r2SCAN predicts that the (102) facet of CuMg₂GaS₄ in I4̄, #82 has a surface energy of 0.63 J m⁻².
r2SCAN gives the (112̄0) facet of GdCo in P6₃/mmc, #194 a surface energy of 1.38 J m⁻².
r2SCAN predicts that the (105) facet of BaAg₂Se₂ in I4₁/amd, #141 (remark: perhaps lowered by a distortion) has a surface energy of 0.36 J m⁻².
r2SCAN gives the (011̄2) facet of Ca₅Fe₆O₁₄ in R3̄, #148 a surface energy of 1.06 J m⁻².
r2SCAN predicts that the (101̄0) facet of Nb₂V₄O₉ in P3̄c1, #165 has a surface energy of 1.61 J m⁻².
r2SCAN predicts that the (100) surface of CaFe15As32 in C2/m has a surface energy of 0.94 J m⁻².
r²SCAN+rVV10 predicts that the (011̄1) facet of Nb₃TeI₆Br in P3m1, #156 has a surface energy of 0.33 J m⁻².
r2SCAN predicts that the (001) facet of TlNiO₃ in Pnma, #62 has a surface energy of 1.15 J m⁻².
r²SCAN+U predicts that the (102) surface of SrErCuFeO5 in P4mm has a surface energy of 1.10 J m⁻².
r2SCAN predicts that the (303̄1) facet of LiHoGe in P6̄2m, #189 has a surface energy of 1.29 J m⁻².
r²SCAN+U predicts that the (021) facet of Mn₃PdF₈ in P2, #3 has a surface energy of 0.68 J m⁻².
r2SCAN gives the (110) facet of Nb₂Fe in I4/mmm, #139 a surface energy of 2.43 J m⁻².
r2SCAN gives the (101) facet of Na₂MgPb in P4/nmm, #129 a surface energy of 0.35 J m⁻².
r2SCAN gives the (101) facet of Y₆Ni₂Ag in Immm, #71 (without spin polarization) a surface energy of 1.07 J m⁻².
r2SCAN predicts that the (011) surface of Al2VO4 in Imma (remark: may be polar) has a surface energy of 1.80 J m⁻².
r2SCAN predicts that the (010) facet of Be₄SiN₄ in Pmma, #51 has a surface energy of 2.17 J m⁻².